Computed values

PET-OMat-S (machine-learned potential) gives Rh4Fe3Si (space group I4/mmm) a VRH shear modulus G of 72.17 GPa, a VRH-averaged elastic modulus E of 192.7 GPa, a highest Gamma-point phonon wavenumber of the calculated cell of 315.8 cm⁻¹, a Poisson's ratio (Hill) of 0.335, a polycrystalline longitudinal elastic wave velocity vl of 5.547 km/s and a transverse acoustic velocity vT in polycrystalline form of 2.764 km/s.

PBEsol gives Mg2SbN3 (space group C2/c) a VRH shear modulus G of 66.07 GPa, a VRH-averaged elastic modulus E of 169.4 GPa, a Poisson's ratio (Hill) of 0.282, a polycrystalline longitudinal elastic wave velocity vl of 6.863 km/s and a transverse acoustic velocity vT in polycrystalline form of 3.780 km/s.

MACE-MPA-0 (machine-learned potential) gives Cu5NiCo4 (space group P3m1) a VRH shear modulus G of 62.33 GPa, a VRH-averaged elastic modulus E of 165.3 GPa, an elastic constant C11 of 263.2 GPa, an elastic constant C12 of 143.3 GPa, an elastic constant C13 of 82.74 GPa and an elastic constant C33 of 286.0 GPa.

MEAM (force field) predicts that CoFe4Ni3 (space group C2) has a VRH shear modulus G of 63.80 GPa, a VRH-averaged elastic modulus E of 171.3 GPa, a Poisson's ratio (Hill) of 0.343, a polycrystalline longitudinal elastic wave velocity vl of 5.676 km/s, a transverse acoustic velocity vT in polycrystalline form of 2.776 km/s and a Debye temperature from elastic constants of 411.4 K.

SevenNet-l3i5 (machine-learned potential) predicts that ZrTi5VN7 (space group R3m) has a VRH shear modulus G of 119.4 GPa, a VRH-averaged elastic modulus E of 314.6 GPa, an elastic constant C11 of 436.6 GPa, an elastic constant C12 of 212.3 GPa, an elastic constant C13 of 214.5 GPa and an elastic constant C33 of 419.4 GPa.

MACE-MPA-0 (machine-learned potential) gives Al2Pd2AgNi (space group P3m1) a VRH shear modulus G of 36.88 GPa, a VRH-averaged elastic modulus E of 101.4 GPa, an elastic constant C11 of 218.3 GPa, an elastic constant C12 of 111.0 GPa, an elastic constant C13 of 89.32 GPa and an elastic constant C33 of 201.9 GPa.

PET-OMAD-S (machine-learned potential) predicts that IrSc2 (space group I4/mcm) has a VRH shear modulus G of 34.52 GPa, a VRH-averaged elastic modulus E of 93.27 GPa, an elastic constant C11 of 153.1 GPa, an elastic constant C12 of 97.37 GPa, an elastic constant C13 of 60.24 GPa and an elastic constant C33 of 195.3 GPa.

PBEsol predicts that NiTiHf (space group Pnma) has a VRH shear modulus G of 43.26 GPa, a VRH-averaged elastic modulus E of 118.3 GPa, a Poisson's ratio (Hill) of 0.367, a polycrystalline longitudinal elastic wave velocity vl of 4.584 km/s, a transverse acoustic velocity vT in polycrystalline form of 2.099 km/s and a Debye temperature from elastic constants of 279.1 K.

rev-vdW-DF2 gives pyrite-type RuS2 a VRH shear modulus G of 124.5 GPa, a VRH-averaged elastic modulus E of 303.5 GPa, an elastic constant C11 of 415.6 GPa, an elastic constant C12 of 61.79 GPa and an elastic constant C44 of 98.14 GPa.

PET-OMat-S (machine-learned potential) predicts that ZnFeHf2 (space group P4/mmm) has a VRH shear modulus G of 42.61 GPa, a VRH-averaged elastic modulus E of 114.3 GPa, an elastic constant C11 of 168.5 GPa, an elastic constant C12 of 81.09 GPa, an elastic constant C13 of 104.2 GPa and an elastic constant C33 of 169.6 GPa.

MACE-MPA-0 (machine-learned potential) gives Sn3Y (space group Pm-3m) (same cell size and shape as USn3) a VRH shear modulus G of 19.32 GPa, a VRH-averaged elastic modulus E of 53.65 GPa, an elastic constant C11 of 91.77 GPa, an elastic constant C12 of 74.53 GPa, an elastic constant C44 of 32.87 GPa and a Poisson's ratio (Hill) of 0.389.

PBEsol predicts that TiBaTe3 (space group P3m1) has a VRH shear modulus G of 15.76 GPa, a VRH-averaged elastic modulus E of 42.05 GPa, an elastic constant C11 of 63.51 GPa, an elastic constant C12 of 37.22 GPa and an elastic constant C13 of 31.23 GPa.

PET-OMat-S (machine-learned potential) gives ZnAuZr6 (space group Pm-3) a VRH shear modulus G of 51.90 GPa, a VRH-averaged elastic modulus E of 133.4 GPa, an elastic constant C11 of 215.6 GPa, an elastic constant C12 of 47.26 GPa, an elastic constant C44 of 37.16 GPa and a Poisson's ratio (Hill) of 0.285.

PET-OMat-S (machine-learned potential) gives ordered FeTe0.5Se0.5S (space group Pm) a VRH shear modulus G of 75.45 GPa, a VRH-averaged elastic modulus E of 187.0 GPa, a Poisson's ratio (Hill) of 0.239, a polycrystalline longitudinal elastic wave velocity vl of 5.886 km/s, a transverse acoustic velocity vT in polycrystalline form of 3.447 km/s and a Debye temperature from elastic constants of 445.5 K.

SevenNet-0 (machine-learned potential) predicts that Al6PtCo (space group R3m) has a VRH shear modulus G of 28.99 GPa, a VRH-averaged elastic modulus E of 79.58 GPa, an elastic constant C11 of 176.1 GPa, an elastic constant C12 of 114.7 GPa, an elastic constant C13 of 72.34 GPa and an elastic constant C33 of 113.1 GPa.

SevenNet-0 (machine-learned potential) predicts that ordered Zr3Co2Si1.5Ge1.5 (space group Amm2) has a VRH shear modulus G of 47.52 GPa, a VRH-averaged elastic modulus E of 129.4 GPa, a Poisson's ratio (Hill) of 0.361, a polycrystalline longitudinal elastic wave velocity vl of 5.604 km/s, a transverse acoustic velocity vT in polycrystalline form of 2.611 km/s and a Debye temperature from elastic constants of 346.2 K.

PET-MAD-S 1.6 (machine-learned potential) predicts that RhSi2 (space group Fm-3m) (same cell size and shape as RhGe2) has a VRH shear modulus G of 19.34 GPa, a VRH-averaged elastic modulus E of 54.68 GPa, an elastic constant C11 of 117.0 GPa, an elastic constant C12 of 99.83 GPa, an elastic constant C44 of 33.01 GPa and a Poisson's ratio (Hill) of 0.414.

r2SCAN+D3(BJ) gives Mo2SSeTe2 (space group P3m1) a VRH shear modulus G of 33.90 GPa, a VRH-averaged elastic modulus E of 82.15 GPa, an elastic constant C11 of 164.3 GPa, an elastic constant C12 of 38.17 GPa and an elastic constant C13 of 11.41 GPa.

PBEsol gives AgPtO2 (space group P2/m) a VRH shear modulus G of 35.98 GPa, a VRH-averaged elastic modulus E of 99.62 GPa, a Poisson's ratio (Hill) of 0.384, a polycrystalline longitudinal elastic wave velocity vl of 4.289 km/s and a transverse acoustic velocity vT in polycrystalline form of 1.859 km/s.

PET-OMat-S (machine-learned potential) predicts that VRuFe2 (space group P4/mmm) has a VRH shear modulus G of 55.36 GPa, a VRH-averaged elastic modulus E of 143.2 GPa, an elastic constant C11 of 173.9 GPa, an elastic constant C12 of 154.2 GPa, an elastic constant C13 of 82.64 GPa and an elastic constant C33 of 119.6 GPa.

LDA gives BaKSb (space group F-43m) a VRH shear modulus G of 10.11 GPa, a VRH-averaged elastic modulus E of 26.48 GPa, an elastic constant C11 of 38.99 GPa, an elastic constant C12 of 15.20 GPa and an elastic constant C44 of 9.07 GPa.

MACE-MPA-0 (machine-learned potential) gives Hf6NO (space group P-3) a VRH shear modulus G of 66.53 GPa, a VRH-averaged elastic modulus E of 176.3 GPa, a highest Gamma-point phonon wavenumber of the calculated cell of 479.9 cm⁻¹, an energy per atom referenced to the R-3 atomic arrangement of -2.189 meV atom⁻¹, a Poisson's ratio (Hill) of 0.325 and a polycrystalline longitudinal elastic wave velocity vl of 4.402 km/s.

PET-OMat-S (machine-learned potential) predicts that Cd3SnS4 (space group Pm) has a VRH shear modulus G of 7.07 GPa, a VRH-averaged elastic modulus E of 19.85 GPa, a Poisson's ratio (Hill) of 0.403, a polycrystalline longitudinal elastic wave velocity vl of 3.140 km/s, a transverse acoustic velocity vT in polycrystalline form of 1.266 km/s and a Debye temperature from elastic constants of 141.4 K.

EAM (force field) predicts that CoNiCu3 (space group Fmm2) (Fmm2 order) has a VRH shear modulus G of 59.83 GPa, a VRH-averaged elastic modulus E of 156.6 GPa, a highest Gamma-point phonon wavenumber of the calculated cell of 289.0 cm⁻¹, an energy per atom referenced to the I4mm atomic arrangement of 0.023 meV atom⁻¹, a Poisson's ratio (Hill) of 0.308 and a polycrystalline longitudinal elastic wave velocity vl of 4.930 km/s.

PET-OMAD-S (machine-learned potential) gives ordered CdS0.4Te0.6 (space group R-3m) a VRH shear modulus G of 23.92 GPa, a VRH-averaged elastic modulus E of 63.56 GPa, an elastic constant C11 of 88.46 GPa, an elastic constant C12 of 44.93 GPa, an elastic constant C13 of 49.86 GPa and an elastic constant C33 of 91.23 GPa.

MACE-MPA-0 (machine-learned potential) gives Sr2PdAg (space group P4/mmm) a VRH shear modulus G of 14.97 GPa, a VRH-averaged elastic modulus E of 38.52 GPa, a relative total energy (P21/m phase taken as zero) of 55.35 meV atom⁻¹, a Poisson's ratio (Hill) of 0.286, a polycrystalline longitudinal elastic wave velocity vl of 2.959 km/s and a transverse acoustic velocity vT in polycrystalline form of 1.619 km/s.

PET-OMat-S (machine-learned potential) gives AlNi6S2 (space group I4mm) a VRH shear modulus G of 63.68 GPa, a VRH-averaged elastic modulus E of 166.2 GPa, an elastic constant C11 of 202.0 GPa, an elastic constant C12 of 111.5 GPa, an elastic constant C13 of 106.2 GPa and an elastic constant C33 of 229.5 GPa.

MACE-MPA-0 (machine-learned potential) predicts that Au2BeSiTe4 (space group I-42m) has a VRH shear modulus G of 13.17 GPa, a VRH-averaged elastic modulus E of 36.26 GPa, an elastic constant C11 of 62.14 GPa, an elastic constant C12 of 46.00 GPa, an elastic constant C13 of 41.59 GPa and an elastic constant C33 of 60.07 GPa.

r2SCAN predicts that TlGaF6 (space group R-3) has a VRH shear modulus G of 24.67 GPa, a VRH-averaged elastic modulus E of 59.78 GPa, an elastic constant C11 of 59.29 GPa, an elastic constant C12 of 3.62 GPa and an elastic constant C13 of 32.38 GPa.

SevenNet-l3i5 (machine-learned potential) gives Al2NiCu2B2 (space group Cmmm) a VRH shear modulus G of 44.80 GPa, a VRH-averaged elastic modulus E of 122.4 GPa, a Poisson's ratio (Hill) of 0.366, a polycrystalline longitudinal elastic wave velocity vl of 6.067 km/s, a transverse acoustic velocity vT in polycrystalline form of 2.787 km/s and a Debye temperature from elastic constants of 423.6 K.

MACE-MPA-0 (machine-learned potential) gives CoFe2Ge (space group F-43m) a VRH shear modulus G of 79.00 GPa, a VRH-averaged elastic modulus E of 210.2 GPa, an elastic constant C11 of 258.9 GPa, an elastic constant C12 of 180.1 GPa, an elastic constant C44 of 125.4 GPa and a Poisson's ratio (Hill) of 0.330.

r2SCAN predicts that BaHSeI (space group P63mc) (on the lattice of BaHSI) has a VRH shear modulus G of 4.31 GPa, a VRH-averaged elastic modulus E of 12.10 GPa, an elastic constant C11 of 27.57 GPa, an elastic constant C12 of 25.14 GPa and an elastic constant C13 of 16.21 GPa.